Relaxed structures from a DFT study of SiH4 adsorbed on Si-terminated TaSi2(10-12) precovered with 7.9 CH3O per nm²

They can include metastable forms and reference structures, such as a clean host or a free molecule. Learned potentials proposed many of the starting structures, and made any amorphous part.

A slab (C12H40O12Si61Ta27), relaxed in rev-vdW-DF2 with the first 45 atoms held:
152
Lattice="14.3049 0 0 -4.6427 10.6756 0 0 0 27.5" pbc="T T F"
Si 10.787 1.638 6
Si 6.519 2.264 6.038
Si -0.298 5.197 6
Si 9.74 5.822 6.038
Si 2.923 8.755 6
Si -1.344 9.381 6.038
Si 13.721 0.529 6.488
Si 2.636 4.087 6.488
Si 5.857 7.646 6.488
Ta 8.317 0.564 6.88
Si 4.068 1.101 6.86
Ta 11.538 4.123 6.88
Si 7.289 4.66 6.86
Ta 0.454 7.681 6.88
Si 10.509 8.218 6.86
Ta 0.257 3.004 7.31
Ta 3.478 6.563 7.31
Ta 6.698 10.121 7.31
Ta 1.67 0.107 7.74
Ta 4.891 3.665 7.74
Ta 8.112 7.224 7.74
Si 9.069 3.049 7.759
Si -2.015 6.607 7.759
Si 1.205 10.166 7.759
Si 12.182 1.921 8.132
Si 1.098 5.48 8.132
Si 4.319 9.038 8.132
Si 6.761 2.045 8.581
Si 2.493 2.671 8.62
Si 9.981 5.604 8.581
Si 5.714 6.229 8.62
Si -1.103 9.162 8.581
Si 8.935 9.788 8.62
Si 9.695 0.936 9.069
Si -1.389 4.494 9.069
Si 1.831 8.053 9.069
Si 0.042 1.508 9.442
Si 3.263 5.067 9.442
Si 6.483 8.625 9.442
Ta 4.291 0.971 9.461
Ta 7.512 4.53 9.461
Ta 10.733 8.088 9.461
Ta 10.536 3.411 9.891
Ta -0.548 6.97 9.891
Ta 2.672 10.528 9.891
Ta 11.972 0.513 10.314
Si 5.054 3.434 10.321
Ta 0.866 4.068 10.306
Si 8.32 7.013 10.345
Ta 4.097 7.645 10.288
Si -2.792 10.555 10.331
Si 8.174 2.327 10.673
Si 11.397 5.869 10.709
Si 0.315 9.446 10.704
Si 2.704 2.464 11.226
Si 5.88 6 11.2
Si 9.153 9.516 11.222
Si 4.906 10.211 11.233
Si 12.73 3.076 11.276
Si 1.698 6.636 11.262
Si 5.616 1.403 11.742
Si 8.859 4.904 11.671
Si -2.203 8.462 11.74
Ta 0.243 1.409 11.959
Ta 3.499 4.934 11.995
Ta 6.717 8.558 11.971
Si 10.341 1.934 12.127
Si -0.691 5.408 12.079
Si 2.521 9.022 12.083
Ta 6.572 3.788 12.382
Ta 3.328 0.243 12.492
Ta 9.823 7.241 12.586
Ta 7.891 0.883 12.759
Ta 11.08 4.541 12.844
Si 0.944 3.881 12.94
Si 4.199 7.48 12.907
Ta 0.111 8.07 12.878
Si 11.982 0.397 12.964
Si 7.324 6.363 13.088
Si -3.66 9.962 13.124
Si 4.209 2.824 13.383
Si 8.855 3.148 13.64
Si 1.123 10.429 13.554
Si -1.869 6.634 13.71
H 3.107 1.52 13.849
Si 13.312 2.123 14.047
Si 2.266 5.488 14.114
Si 5.456 9.242 14.07
O 9.807 5.873 14.247
O 6.744 5.274 14.298
O 10.038 8.793 14.258
O 12.209 3.386 14.51
O 1.412 6.978 14.513
O 4.347 10.534 14.45
H -0.537 8.306 14.661
Si -1.135 9.786 14.814
O 4.763 2.838 14.974
H 4.992 6.162 15.033
H 2.582 8.62 15.02
H 8.25 8.542 15.248
O 9.009 3.199 15.325
O -1.953 6.293 15.345
C 9.157 9.146 15.343
H 8.893 10.21 15.286
H 1.505 2.268 15.449
C 5.876 5.624 15.401
C 2.035 7.813 15.522
O -0.501 1.711 15.595
C 9.52 6.125 15.612
O 5.888 8.749 15.611
H -2.29 9.263 15.648
H 7.56 0.577 15.741
O 2.585 4.923 15.662
H 8.492 6.513 15.708
C 8.554 0.119 15.806
H 6.993 2.826 15.761
H 1.217 0.561 15.887
C 11.874 3.491 15.921
H 5.555 4.698 15.88
H -0.227 10.252 15.925
C 0.847 1.592 16.018
H 11.197 4.334 16.031
H 10.222 6.854 16.039
H 3.429 1.691 16.097
H 6.427 6.273 16.098
H 2.74 7.221 16.124
C 4.304 2.349 16.212
C 7.917 3.19 16.238
H 9.582 5.189 16.178
H 1.254 8.245 16.163
H 9.261 0.809 16.284
H 11.382 2.566 16.253
H 0.608 4.555 16.253
H 9.669 8.946 16.297
H -0.391 7.154 16.433
H 3.845 9.854 16.368
H -1.519 3.66 16.505
H 6.828 10.435 16.454
H 7.737 4.206 16.622
C -1.408 6.758 16.559
H 5.103 1.76 16.696
C 1.587 4.846 16.674
C 6.427 9.445 16.728
H 4.029 3.197 16.864
H -2.041 7.55 16.995
H 0.897 1.848 17.089
H 8.173 2.544 17.094
H 1.469 5.809 17.2
H 7.242 8.842 17.161
H -1.366 5.91 17.263
H 1.9 4.087 17.408
H 5.659 9.576 17.506

A slab (C12H40O12Si61Ta27), relaxed in rev-vdW-DF2 with the first 45 atoms held:
152
Lattice="14.3049 0 0 -4.6427 10.6756 0 0 0 25" pbc="T T F"
Si 10.787 1.638 6
Si 6.519 2.264 6.038
Si -0.298 5.197 6
Si 9.74 5.822 6.038
Si 2.923 8.755 6
Si -1.344 9.381 6.038
Si 13.721 0.529 6.488
Si 2.636 4.087 6.488
Si 5.857 7.646 6.488
Ta 8.317 0.564 6.88
Si 4.068 1.101 6.86
Ta 11.538 4.123 6.88
Si 7.289 4.66 6.86
Ta 0.454 7.681 6.88
Si 10.509 8.218 6.86
Ta 0.257 3.004 7.31
Ta 3.478 6.563 7.31
Ta 6.698 10.121 7.31
Ta 1.67 0.107 7.74
Ta 4.891 3.665 7.74
Ta 8.112 7.224 7.74
Si 9.069 3.049 7.759
Si -2.015 6.607 7.759
Si 1.205 10.166 7.759
Si 12.182 1.921 8.132
Si 1.098 5.48 8.132
Si 4.319 9.038 8.132
Si 6.761 2.045 8.581
Si 2.493 2.671 8.62
Si 9.981 5.604 8.581
Si 5.714 6.229 8.62
Si -1.103 9.162 8.581
Si 8.935 9.788 8.62
Si 9.695 0.936 9.069
Si -1.389 4.494 9.069
Si 1.831 8.053 9.069
Si 0.042 1.508 9.442
Si 3.263 5.067 9.442
Si 6.483 8.625 9.442
Ta 4.291 0.971 9.461
Ta 7.512 4.53 9.461
Ta 10.733 8.088 9.461
Ta 10.536 3.411 9.891
Ta -0.548 6.97 9.891
Ta 2.672 10.528 9.891
Ta 11.962 0.552 10.338
Si 5.043 3.456 10.314
Ta 0.858 4.071 10.301
Si 8.265 7.037 10.347
Si -2.838 10.557 10.304
Ta 4.078 7.637 10.359
Si 8.138 2.318 10.675
Si 11.384 5.853 10.735
Si 0.265 9.432 10.696
Si 12.775 3.086 11.144
Si 4.971 10.216 11.106
Si 9.139 9.539 11.158
Si 2.649 2.458 11.304
Si 5.888 6.059 11.299
Si 1.687 6.624 11.282
Si -2.153 8.44 11.642
Si 5.659 1.379 11.745
Si 8.849 4.965 11.765
Ta 0.233 1.343 11.994
Si 10.291 1.9 11.988
Ta 3.459 4.913 11.952
Ta 6.757 8.575 12.037
Si 2.401 8.978 12.01
Si -0.767 5.465 12.112
Ta 3.289 0.213 12.392
Ta 6.509 3.818 12.395
Ta 9.817 7.367 12.495
Ta 7.959 0.761 12.783
Si 0.844 3.821 12.941
Ta 11.1 4.329 12.888
Ta 0.041 7.949 12.882
Si 4.179 2.786 13.25
Si 4.433 8.596 13.183
Si -3.69 9.793 13.158
Si 12.328 2.044 13.315
Si 8.751 3.085 13.414
Si 7.41 6.474 13.361
Si 0.95 10.269 13.467
Si 8.148 10.307 13.561
Si -2.3 6.822 13.677
Si 5.626 10.668 13.887
Si 2.285 5.452 14.101
O 6.655 5.192 14.297
H -1.229 10.673 14.283
O 8.825 6.739 14.403
O 1.266 6.858 14.463
O 6.631 0.429 14.604
O 9.7 3.852 14.639
O 11.879 5.398 14.727
O -1.316 7.785 14.719
O 3.958 8.044 14.719
O 3.866 2.295 14.921
H 1.426 2.011 15.039
Si 2.367 0.868 15.133
H -0.409 5.221 15.214
H 4.742 6.186 15.201
H -3.326 10.406 15.199
O 8.31 10.181 15.261
C 4.788 7.232 15.535
H 5.839 7.572 15.498
O 10.129 0.13 15.561
H -0.413 1.338 15.638
H -1.437 3.828 15.642
C 7.026 4.835 15.636
C -1.392 4.926 15.601
H 9.492 8.274 15.626
H 6.965 3.746 15.732
O 2.596 4.931 15.67
C 9.056 7.272 15.711
H 1.066 8.464 15.734
C 1.285 7.394 15.801
C 6.977 0.069 15.95
H 10.813 2.588 15.873
C 10.014 3.34 15.942
H 8.051 5.143 15.851
H 5.655 2.39 15.957
C 4.62 2.744 16.049
C -1.647 8.304 16.01
H -2.683 8.666 16.017
H 2.893 9.799 15.958
C 13.258 0.579 16.128
H 4.577 3.838 16.115
H 0.973 3.718 16.186
H 9.746 6.593 16.243
H -0.976 9.141 16.242
H 2.269 7.251 16.256
H 8.113 7.356 16.273
H 7.616 0.869 16.351
H 9.121 2.866 16.377
H 6.331 5.305 16.351
H 0.52 6.904 16.417
H 2.987 0.658 16.498
H 12.333 1.077 16.47
H 10.334 4.183 16.572
C 1.756 4.341 16.646
H -1.551 5.347 16.609
H 4.428 7.296 16.576
H 1.414 10.661 16.552
H 6.579 9.413 16.664
H -1.526 7.521 16.777
C 5.711 10.084 16.752
H 4.172 2.296 16.949
H 13.8 0.186 17.006
H 4.819 9.494 17.017
H 2.369 3.694 17.292
H 1.283 5.108 17.285
H 10.546 0.126 17.569

A slab (C12H36O12Si60Ta27), relaxed in rev-vdW-DF2 with the first 45 atoms held:
147
Lattice="14.3049 0 0 -4.6427 10.6756 0 0 0 27.5" pbc="T T F"
Si 10.787 1.638 6
Si 6.519 2.264 6.038
Si -0.298 5.197 6
Si 9.74 5.822 6.038
Si 2.923 8.755 6
Si -1.344 9.381 6.038
Si 13.721 0.529 6.488
Si 2.636 4.087 6.488
Si 5.857 7.646 6.488
Ta 8.317 0.564 6.88
Si 4.068 1.101 6.86
Ta 11.538 4.123 6.88
Si 7.289 4.66 6.86
Ta 0.454 7.681 6.88
Si 10.509 8.218 6.86
Ta 0.257 3.004 7.31
Ta 3.478 6.563 7.31
Ta 6.698 10.121 7.31
Ta 1.67 0.107 7.74
Ta 4.891 3.665 7.74
Ta 8.112 7.224 7.74
Si 9.069 3.049 7.759
Si -2.015 6.607 7.759
Si 1.205 10.166 7.759
Si 12.182 1.921 8.132
Si 1.098 5.48 8.132
Si 4.319 9.038 8.132
Si 6.761 2.045 8.581
Si 2.493 2.671 8.62
Si 9.981 5.604 8.581
Si 5.714 6.229 8.62
Si -1.103 9.162 8.581
Si 8.935 9.788 8.62
Si 9.695 0.936 9.069
Si -1.389 4.494 9.069
Si 1.831 8.053 9.069
Si 0.042 1.508 9.442
Si 3.263 5.067 9.442
Si 6.483 8.625 9.442
Ta 4.291 0.971 9.461
Ta 7.512 4.53 9.461
Ta 10.733 8.088 9.461
Ta 10.536 3.411 9.891
Ta -0.548 6.97 9.891
Ta 2.672 10.528 9.891
Si 5.036 3.436 10.299
Ta 0.866 4.067 10.34
Ta 4.058 7.632 10.285
Si -2.824 10.56 10.326
Ta 11.96 0.552 10.368
Si 8.294 7.045 10.36
Si 8.125 2.328 10.662
Si 11.385 5.857 10.726
Si 0.325 9.437 10.785
Si 2.719 2.442 11.203
Si 12.793 3.106 11.182
Si 5.924 6.041 11.221
Si 1.672 6.66 11.202
Si 9.211 9.58 11.172
Si 4.945 10.187 11.155
Si 5.665 1.397 11.643
Si -2.113 8.454 11.662
Si 8.875 4.957 11.764
Ta 0.299 1.363 12.004
Si 10.224 1.848 12.006
Ta 3.528 4.973 11.957
Si -0.772 5.519 12.12
Ta 6.703 8.509 12.061
Si 2.499 9.009 12.132
Ta 3.384 0.258 12.417
Ta 6.506 3.836 12.378
Ta 9.839 7.4 12.529
Ta 7.865 0.816 12.771
Si 1.229 4.276 12.913
Ta 11.11 4.303 12.911
Si 4.302 7.404 12.858
Ta 0.116 8.03 13.012
Si 12.274 1.759 13.143
Si 4.157 2.726 13.182
Si -3.565 9.823 13.271
Si 8.741 3.075 13.424
Si 7.367 6.404 13.363
O 0.795 2.775 13.69
Si -2.295 6.755 13.683
Si 4.984 9.813 13.745
Si 8.264 9.924 13.67
Si 2.138 6.394 13.838
O 6.652 5.096 14.272
O 8.749 6.718 14.393
Si 4.922 0.153 14.498
O 6.579 0.774 14.607
O 9.725 3.812 14.647
O 11.914 5.297 14.736
O -1.266 7.6 14.76
O 0.737 9.201 14.819
H 1.683 1.549 15.091
C 1.007 2.415 15.058
H -0.345 5.08 15.097
H 4.81 5.368 15.228
O 8.084 9.842 15.348
O 2.84 6.079 15.375
O 4.97 9.594 15.419
H 0.035 2.148 15.499
C 5.843 5.075 15.46
H 1.449 3.261 15.601
C -1.313 4.859 15.572
H 6.329 8.025 15.638
H 2.639 8.891 15.624
H 10.463 2.177 15.736
H -1.404 3.773 15.72
C 7.148 1.247 15.84
H 7.219 2.348 15.793
H 3.81 2.493 15.847
C 9.015 6.531 15.779
H -1.925 9.299 15.78
H 8.15 0.811 15.949
C 10.053 3.188 15.901
H 5.859 4.047 15.851
H 10.092 6.364 15.913
C 1.581 8.836 15.921
C -1.674 8.248 15.977
H -4.285 10.235 16.036
O 4.367 0.487 16.065
H 8.478 5.646 16.148
H 6.266 5.761 16.209
H 1.326 7.815 16.218
C 5.482 8.497 16.162
H 8.695 7.428 16.333
H 4.687 7.745 16.315
H 10.788 3.819 16.412
H -2.554 7.726 16.382
C 8.963 10.269 16.365
H 9.144 3.125 16.518
H -1.372 5.381 16.543
C 3.967 1.719 16.623
H 1.188 5.581 16.577
C 2.292 5.609 16.583
H 13.365 0.624 16.683
H 6.519 0.955 16.69
H -0.85 8.199 16.701
H 2.661 4.588 16.799
H 1.383 9.516 16.761
H 5.835 8.866 17.139
H 3.024 1.58 17.179
H 8.846 9.607 17.239
H 4.731 2.092 17.33
H 2.613 6.263 17.414
